With DFT-PBEsol, we obtain for NaBeZn3P3 (Cm) an enthalpy of mixing ΔH_mix from the R-3m end members NaBe4P3 and NaZn4P3 of 34.03 meV per atom.